Calculated properties

Within LDA, BaCa2MgO in P4/mmm (on the lattice of BaSr2MgO) is found to have a lowest zone-centre optic mode frequency (negative when imaginary) of -131.0 cm⁻¹.